{"formula": "PdNa₂Se₂", "sg": "Cmc2₁, no. 36", "case": "Cl at the Se position (Cl_Se) (site 2 of 2), dopant: Cl, 12.5%", "xc": "r2SCAN", "remark": "doubtful", "unit-cell parameter c [Å]": 11.35}
{"formula": "Al₃Ni₄Fe", "sg": "Cmmm, no. 65", "xc": "PBEsol", "remark": "not the ground state", "ΔEf [eV/atom]": -0.50}
{"formula": "Sr₂Sb₂O₇", "sg": "Cmc2₁, no. 36", "xc": "LAK", "remark": "doubtful: it includes the strain energy of another functional's geometry", "ΔEf [eV/atom]": -2.34}
{"formula": "CoSeBr", "sg": "C2/m, no. 12", "case": "2D slab, layer count 2", "xc": "r2SCAN+rVV10", "cleaving energy [J m-2]": 0.30}